{"formula": "o-HfO2", "sg": "Pca21, No. 29", "case": "nearest-neighbor Zr_Hf–Sc_Hf pair, charge 0, spin 1/2, about C1 symmetry, nucleus: Hf with 7 O at 2.02 to 2.25 Å, 2.25 Å from the atom with the most spin", "xc": "r²SCAN on HSE06 geometries", "remark": "the electron may be partly the host's own; the isotropic part lacks core polarization", "¹⁷⁷Hf Fermi contact hyperfine interaction [MHz]": -14.8, "axial part (A∥ − A_iso)/2 of the ¹⁷⁷Hf hyperfine tensor [MHz]": -0.64}
{"formula": "zircon-type HfSiO4", "case": "nearest-neighbor Y_Hf–Al_Si pair, charge -1, spin 1/2, about Cs symmetry, nucleus: Hf with 8 O at 2.09 to 2.26 Å, 2.26 Å from the atom with the most spin", "xc": "r²SCAN on HSE06 geometries", "remark": "the isotropic part lacks core polarization", "¹⁷⁷Hf Fermi contact hyperfine interaction [MHz]": -12.7, "axial part (A∥ − A_iso)/2 of the ¹⁷⁷Hf hyperfine tensor [MHz]": -0.58}
{"formula": "ordered Hf0.5Zr0.5O2", "sg": "Pc, No. 7", "case": "nearest-neighbor Sr_Hf–Sc_Hf pair, polar orthorhombic phase, Hf and Zr in alternate (001) planes, charge 0, spin 1/2, about C1 symmetry, nucleus: Hf with 7 O at 2.02 to 2.24 Å, 2.1 Å from the atom with the most spin", "xc": "HSE06", "remark": "a lower, rearranged state exists; the isotropic part lacks core polarization", "¹⁷⁷Hf Fermi contact hyperfine interaction [MHz]": -25.4, "axial part (A∥ − A_iso)/2 of the ¹⁷⁷Hf hyperfine tensor [MHz]": -0.82}